{"compound": "isolated neutral Xe–Hf diatomic system", "system": "lowest-energy electronic solution found, vs. two non-interacting atoms", "method": "scalar-relativistic PBE0", "remark": "not checked against measurements; lacks spin-orbit coupling, which matters here", "interaction energy (3.25 Å apart) [eV]": 0.152, "interaction energy (3.5 Å apart) [eV]": 0.092}
{"compound": "hydroxylated hexagonal La2O3(0001), with 10.0 OH per nm²", "system": "O atom (in CH3O3S; bonded to S, and to La of the surface; accepting an H bond from O) of the adsorbed product of the step OH* + MeSO3H → O3SMe* + H2O, coverage 0.83 per nm²", "method": "r2SCAN+rVV10", "remark": "one of several forms of this termination; the surface is metastable, as it has a lower form; the product may have lower forms", "bond length O-S [Å]": 1.47, "bond length O-La (to the surface) [Å]": 2.92, "hydrogen-bond length from H to its acceptor (accepted from O) [Å]": 2.04, "height above the adsorbate-free surface's top heavy atom [Å]": 1.1}
{"compound": "rearranged variant of OH/a-InGaZnO₄ after 6.9 Cl-for-OH substitutions per nm²", "system": "removal of one surface atom as ZnCl2(g), simulation cell with a 1.16 nm² cross-section parallel to the surface", "method": "HSE06//r2SCAN+rVV10", "remark": "not checked against measurements; a rebuilt layer, which a real surface needn't reach; an upper bound; one patch of a glass that a learned potential made", "removal energy (at the easiest site found, with any ligands taken from the surface) [eV]": 2.35}
{"compound": "C₂H₅/γ-TiAl(110) (Al-terminated)", "method": "RPBE//rev-vdW-DF2", "remark": "the same calculation in rev-vdW-DF2 missed its lab check", "formation energy (against CH4(g) and H2(g)) [eV]": 1.73}
{"compound": "amorphous indium-gallium oxide (1:1 In:Ga)", "system": "O atom (bonded to 2 In and 2 Ga at 1.87 to 2.54 Å), sample 1, generated by quenching, no defect introduced", "method": "HSE06 on r2SCAN geometries", "remark": "such values missed their lab check; a learned potential made the glass", "quadrupole coupling C_Q of ¹⁷O [MHz]": 3.92}
{"compound": "extra O atom at an interstitial site near the amorphous Al₂O₃/amorphous InGaZnO₄ interface", "system": "within amorphous InGaZnO₄, 2.3 Å off interface 1, attached to 2 O in charge state q = +2, to 2 Ga and 1 Zn in charge state q = -2", "method": "hybrid DFT (HSE06)", "remark": "one site in one model; this method missed its lab check", "isotropic O-17 hyperfine coupling of the atom with the most spin (charge state +1) [MHz]": -54.7}
{"compound": "Co(0001) slab with a C₂H₅ adsorbate layer", "system": "0.85 nm² of surface per periodic cell", "method": "rev-vdW-DF2", "work function (9.4 per nm²) [eV]": 3.29, "mean Bader charge per adsorbate (9.4 per nm²) [e]": -0.38}
{"compound": "TiAl₃", "space_group": "I4/mmm, #139", "system": "fluorine trapped by the titanium vacancy", "method": "RPBE on rescaled r2SCAN geometries", "remark": "not checked against measurements", "log10 of the vacancies per host atom needed to trap half of the F (100 °C)": -22.8, "log10 of the vacancies per host atom needed to trap half of the F (400 °C)": -13.2, "log10 of the vacancies per host atom needed to trap half of the F (800 °C)": -8.7}
{"compound": "ReF₆ on α-cristobalite SiO₂(101) with 4.9 single silanols per nm²", "system": "molecularly adsorbed at 0.61 per nm²", "method": "r2SCAN+rVV10", "deformation energy of the surface [eV]": 0.01, "deformation energy of the adsorbate [eV]": 0.01, "interaction energy of the deformed adsorbate and surface [eV]": -0.42, "nonlocal dispersion term of the adsorption energy [eV]": -0.25}
{"compound": "Bi_S point defect in suspended monolayer 1T-HfS₂", "method": "dielectric-dependent range-separated hybrid r2SCAN", "remark": "a further charge may be stable", "most stable charge with Fermi level in mid gap [e]": 1, "highest stable charge [e]": 2, "lowest stable charge [e]": -1}
{"compound": "elementary step SiBrCl* + * → SiBr* + Cl* on C54-TiSi₂(111) with Si termination", "method": "optB88-vdW//rev-vdW-DF2", "remark": "not checked against measurements", "reaction energy (each species adsorbed separately) [eV]": 0.21}
{"compound": "isolated neutral B–Ge diatomic system", "system": "energetically lowest electronic state obtained", "method": "scalar-relativistic r2SCAN", "energy of the next electron configuration found above the lowest (1 Å apart) [eV]": 0.70, "energy of the next electron configuration found above the lowest (1.1 Å apart) [eV]": 0.17, "energy of the next electron configuration found above the lowest (1.2 Å apart) [eV]": 0.41, "energy of the next electron configuration found above the lowest (1.3 Å apart) [eV]": 0.99, "energy of the next electron configuration found above the lowest (1.4 Å apart) [eV]": 0.65, "energy of the next electron configuration found above the lowest (1.5 Å apart) [eV]": 0.14}
{"compound": "N vacancy in the interfacial region of pseudomorphic Al₀.₂₅Ga₀.₇₅N on GaN(0001)", "system": "3.6 Å into the GaN from interface 2 (N-face (0001̄) GaN against Al₀.₂₅Ga₀.₇₅N), site bonded to 4 Ga", "method": "HISS", "remark": "one site in one model; the same calculation in HSE06 missed its lab check", "effective correlation energy U (charge +2) [eV]": -0.08, "effective correlation energy U (charge +1) [eV]": 2.73, "effective correlation energy U (charge 0) [eV]": 0.06}
{"compound": "sphalerite-structure Ga₀.₇₅Sc₀.₂₅N:B (16.7 at.% of cations)", "system": "stress-free, Ga₂₈Sc₁₂B₈N₄₈ SQS supercell, one configuration", "method": "DFT-LDA", "remark": "not checked against measurements", "energy relative to the wurtzite phase [meV per formula unit]": 33.9}
{"compound": "cerium-doped tetragonal-phase Hf₀.₂₅Zr₀.₇₅O₂ (P42/nmc), doping level 6.25% of cation sites", "system": "stress-free, Zr₂₃Hf₇Ce₂O₆₄ SQS supercell, one configuration", "method": "DFT (r2SCAN)", "shortest edge of the pseudocubic cell [Å]": 5.106, "middle edge of the pseudocubic cell [Å]": 5.109, "longest edge of the pseudocubic cell [Å]": 5.238}
{"compound": "Si-I", "system": "Y at a substitutional site, charge 0, spin 1/2, about C1 symmetry, nucleus: Si with 4 Si at 2.35 to 2.36 Å, 5.33 Å from the atom with the most spin", "method": "r2SCAN on HSE06 geometries", "remark": "sensitive to the k-mesh; the isotropic part lacks core polarization", "isotropic ²⁹Si hyperfine coupling a [MHz]": -28.6, "axial ²⁹Si hyperfine coupling b (A∥ = a + 2b) [MHz]": -3.22}